the reaction RhO(MeCp)* → Rh(MeCp)* + O* on Rh(111) by harmonic transition-state theory on optB88-vdW//rev-vdW-DF2 (remark: the same calculation in rev-vdW-DF2 missed its lab check on barriers) => lg(k<sub>fwd</sub>/s⁻¹) at 200 °C 11.5, lg(k<sub>fwd</sub>/s⁻¹) at 300 °C 11.8, lg(k<sub>fwd</sub>/s⁻¹) at 400 °C 12.0, lg(k<sub>rev</sub>/s⁻¹) at 300 °C, site-normalised, unit coverages 9.3
the reaction Ru(chd)* → Ru(cyclo[CH2CHCHCHCHCH])* + H* on Ru(0001), chd: 1,3-cyclohexadiene by harmonic transition-state theory on RPBE//rev-vdW-DF2 (remark: the barrier may be too low, as DFT didn't follow the whole path) => lg(k<sub>fwd</sub>/s⁻¹) at 200 °C 8.1, lg(k<sub>fwd</sub>/s⁻¹) at 300 °C 9.0, lg(k<sub>fwd</sub>/s⁻¹) at 400 °C 9.7, lg(k<sub>rev</sub>/s⁻¹) at 300 °C, site-normalised, unit coverages 10.6
surface reaction Al(CH<sub>3</sub>O)(CH<sub>3</sub>)<sub>2</sub>_ads → Al(CH<sub>3</sub>O)(CH<sub>3</sub>)_ads + CH<sub>3</sub>_ads on Al<sub>3</sub>Ta(110), Al termination by harmonic transition-state theory on r²SCAN+rVV10//rev-vdW-DF2 (remark: the same calculation in rev-vdW-DF2 missed its lab check on barriers; only an estimate, as no saddle converged) => lg(k<sub>fwd</sub>/s⁻¹) at 200 °C 10.9, lg(k<sub>fwd</sub>/s⁻¹) at 300 °C 11.6, lg(k<sub>fwd</sub>/s⁻¹) at 400 °C 12.0, lg(k<sub>rev</sub>/s⁻¹) at 300 °C, site-normalised, unit coverages 13.1, log10 γ at 300 °C, γ = reaction probability per gas-surface collision 0.0
conversion of surface-bound MoO<sub>2</sub>Cl<sub>2</sub> and AlH<sub>3</sub> into surface-bound AlH<sub>3</sub>Cl and MoO<sub>2</sub>Cl on Mo(110) by harmonic transition-state theory on RPBE//rev-vdW-DF2 (remark: only an estimate, as no saddle converged) => log10(k<sub>f</sub>/s⁻¹) at 200 °C, per site at unit coverages -4.9, log10(k<sub>f</sub>/s⁻¹) at 300 °C, per site at unit coverages -2.0, log10(k<sub>f</sub>/s⁻¹) at 400 °C, per site at unit coverages 0.1
reaction NH* + O* → OH* + N* on Si-terminated CoSi2(111) precovered with 16.1 Si per nm², lateral cell area: 1.12 nm² by harmonic transition-state theory on r²SCAN+rVV10//rev-vdW-DF2 (remark: the same calculation in rev-vdW-DF2 missed its lab check on clean surfaces' barriers) => log10(k<sub>f</sub>/s⁻¹) at 200 °C, per site at unit coverages 8.1, log10(k<sub>f</sub>/s⁻¹) at 300 °C, per site at unit coverages 9.0, log10(k<sub>f</sub>/s⁻¹) at 400 °C, per site at unit coverages 9.6
reaction AlFI<sub>2</sub>(a) → AlI<sub>2</sub>(a) + F(a) on Al-terminated γ-TiAl(110) by harmonic transition-state theory on optB88-vdW//rev-vdW-DF2 (remark: the same calculation in rev-vdW-DF2 missed its lab check on barriers) => lg(k<sub>fwd</sub>/s⁻¹) at 200 °C 7.5, lg(k<sub>fwd</sub>/s⁻¹) at 300 °C 8.5, lg(k<sub>fwd</sub>/s⁻¹) at 400 °C 9.2, lg(k<sub>rev</sub>/s⁻¹) at 300 °C, site-normalised, unit coverages 11.0, log10 γ at 300 °C, γ = reaction probability per gas-surface collision 0.0
SiH<sub>3</sub>OC(CH<sub>3</sub>)(CHC(CH<sub>3</sub>)(O))* → acac* + SiH<sub>3</sub>* on Cu(111), acac: acetylacetonate by harmonic transition-state theory on r²SCAN+rVV10//rev-vdW-DF2 (remark: the same calculation in rev-vdW-DF2 missed its lab check on barriers; a lower, chelated state may have been missed; it probably has a faster way to split) => lg(k<sub>fwd</sub>/s⁻¹) at 200 °C 7.4, lg(k<sub>fwd</sub>/s⁻¹) at 300 °C 8.3, lg(k<sub>fwd</sub>/s⁻¹) at 400 °C 8.9
the reaction Ni(CH2CHCH2)* → Ni* + CH2CHCH2* on Al/Ni-terminated NiAl(110) by harmonic transition-state theory on optB88-vdW//rev-vdW-DF2 (remark: the same calculation in rev-vdW-DF2 missed its lab check on barriers) => lg(k<sub>fwd</sub>/s⁻¹) at 200 °C -1.5, lg(k<sub>fwd</sub>/s⁻¹) at 300 °C 0.8, lg(k<sub>fwd</sub>/s⁻¹) at 400 °C 2.4, lg(k<sub>rev</sub>/s⁻¹) at 300 °C, site-normalised, unit coverages 8.9
H loss from adsorbed Mo(NH<sub>3</sub>)F<sub>6</sub> to give Mo(NH<sub>2</sub>)F<sub>6</sub>* and H* on β-Mo<sub>2</sub>N(001) with Mo/N termination by harmonic transition-state theory on optB88-vdW//rev-vdW-DF2 (remark: the same calculation in rev-vdW-DF2 missed its lab check on barriers; the barrier may be too low, as DFT didn't follow the whole path) => lg(k<sub>fwd</sub>/s⁻¹) at 200 °C -6.5, lg(k<sub>fwd</sub>/s⁻¹) at 300 °C -3.4, lg(k<sub>fwd</sub>/s⁻¹) at 400 °C -1.3, lg(k<sub>rev</sub>/s⁻¹) at 300 °C, site-normalised, unit coverages -1.7
the reaction Ir(cod)(Cp)* → Ir(cod)* + (Cp)* on Ir(111), cod: 1,5-cyclooctadiene by harmonic transition-state theory on RPBE//rev-vdW-DF2 (remark: the saddle is mainly another motion than the bond's breaking; the reactant is unbound in this method, so this means little) => lg(k<sub>fwd</sub>/s⁻¹) at 200 °C 0.5, lg(k<sub>fwd</sub>/s⁻¹) at 300 °C 2.9, lg(k<sub>fwd</sub>/s⁻¹) at 400 °C 4.5
the reaction CH3NCH* → CH2NCH* + H* on Hf/N-terminated HfN(100) by harmonic transition-state theory on RPBE//rev-vdW-DF2 (remark: the program warned about an electronic state) => lg(k<sub>fwd</sub>/s⁻¹) at 200 °C -0.5, lg(k<sub>fwd</sub>/s⁻¹) at 300 °C 1.8, lg(k<sub>fwd</sub>/s⁻¹) at 400 °C 3.4, lg(k<sub>rev</sub>/s⁻¹) at 300 °C, site-normalised, unit coverages 6.5
C<sub>2</sub>H<sub>6</sub>(ads) → 2 CH<sub>3</sub>(ads) on TiN(100) with N/Ti termination by harmonic transition-state theory on RPBE//rev-vdW-DF2 (remark: the reactant is unbound in this method, so this means little) => lg(k<sub>fwd</sub>/s⁻¹) at 200 °C -20.9, lg(k<sub>fwd</sub>/s⁻¹) at 300 °C -15.2, lg(k<sub>fwd</sub>/s⁻¹) at 400 °C -11.1